Computed values

At the r2SCAN level, the Cl_{F} defect in CsF6Re [R-3, #148] (site fraction 1/18) shows a computed largest gap near E_F of 1.845 eV and a computed energy gap between occupied and unoccupied states of 0.247 eV.

At the BEEF-vdW level, IrSr [Pnma, #62] shows a density of states within about 0.4 eV of the Fermi energy of 0.610 states/eV per atom.

At the PBEsol level, the V_{Ag}⁰ defect (6-fold site) in Ag4Al7Ca3 [P-1, #2] (vs. pure elements, 28 atoms/cell) shows a defect formation energy of 1.20 eV.

At the r2SCAN level, the Mo_{Ge} defect in rutile GeO2 [P4_2/mnm, #136] (site fraction 1/8) shows a substitution energy E_sub of 0.07 eV.

According to r2SCAN, the Hg_{Ga} defect (site 4 of 5) in As3Ga5InSb3 [Cm, #8] (Hg doping level: 10%) has an a-axis lattice constant of 21.99 Å, a b-axis lattice constant of 4.194 Å, a cell parameter along the c axis of 7.427 Å, an average distance from the dopant site to its 4 nearest neighbors of 2.707 Å and a ΔV_atom/V_atom of 1.235 %.

According to HSE06, the (001) surface plane of AtTl [Fm-3m, #225] (3.5 Å thick film) has a computed bandgap energy of 2.87 eV.

According to PBEsol, the (101) surface of MnAl [P4/mmm] (12.8 Å film) has an average nearest-neighbor distance ⟨d_NN⟩ of 2.565 Å, a separation of the film's two opposite outermost atomic planes of 10.89 Å and a minimum distance between any two atoms of 2.551 Å.

At the PET-OMat-S (machine-learned potential) level, Na substituting for Bi in Ba2BiTaO6 [R-3] (1 in 4) shows a substitution energy E_sub of 0.58 eV.